Simulation summary

Crystal & Symmetry & Case & Theory & Computed direct band gap [eV] \\
\hline
ordered WS$_{1.2}$Se$_{0.8}$ & Cm & (001)-plane biaxial strain: -2.4%, cell clamped out of plane & HSE06@PBE & 1.877 \\